[DFT-PBEsol] Eu2GaAl3 (R-3m): largest local magnetic moment (spin contribution) = 6.527 μ_B
[DFT-PBE] Sr2HfMnO6 (P4/mmm), +4.5% uniaxial strain along [100], other dimensions held (remark: not the ground state): largest local magnetic moment (spin contribution) = 2.821 μ_B
[PBE+U] K2LiV3F12 (potassium lithium vanadium fluoride) (R-3m): largest local magnetic moment (spin contribution) = 1.900 μ_B
[DFT-PBE] Y3Mn13B2 (yttrium manganese boride) (C222): largest local magnetic moment (spin contribution) = 2.270 μ_B
[PBE+U] HfVO4 (hafnium vanadium oxide) (Cmmm): largest local magnetic moment (spin contribution) = 1.032 μ_B
[hybrid DFT (HSE06)] W3ReS5Se3 (P3m1): largest local magnetic moment (spin contribution) = 0.538 μ_B
[LDA+U] WVO4 (Immm): largest local magnetic moment (spin contribution) = 1.711 μ_B
[DFT-PBE] HfVTi2O8 (hafnium vanadium titanium oxide) (Cmm2): largest local magnetic moment (spin contribution) = 0.718 μ_B
[DFT-PBE] Sc3Mn3Ge2Si (P-62m): largest local magnetic moment (spin contribution) = 2.280 μ_B
[PBE+U] Ag2CrF5 (silver chromium fluoride) (C2/c): largest local magnetic moment (spin contribution) = 2.920 μ_B
[DFT (r2SCAN)] VSnS4 (vanadium tin sulfide) (P-3m1): largest local magnetic moment (spin contribution) = 1.281 μ_B
[PBE+U] Na3Fe2NiO6 (sodium iron nickel oxide) (C2/m): largest local magnetic moment (spin contribution) = 4.190 μ_B
[DFT-PBEsol] CrFeCo4Ge2 (R-3m): largest local magnetic moment (spin contribution) = 2.828 μ_B
[RPBE] tetragonal calcium manganate: largest local magnetic moment (spin contribution) = 2.483 μ_B; vs expt.: CaMnO3 (orthorhombic perovskite, Pnma): ordered moment 2.75 μB (for Mn)
[PBE+U] CsFeV2O7 (cesium iron vanadium oxide) (P2/c): largest local magnetic moment (spin contribution) = 4.290 μ_B
[DFT-PBE] Mn6SnP4 (manganese tin phosphide) (P-6m2): largest local magnetic moment (spin contribution) = 1.870 μ_B